Calculated properties

With vdW-DF-cx, we obtain for a B2 TiRu(110) slab (Pm-3m, #221) (8.6 Å film) (remark: doubtful: it includes the strain energy of another functional's geometry) a surface energy σ of 3.02 J/m².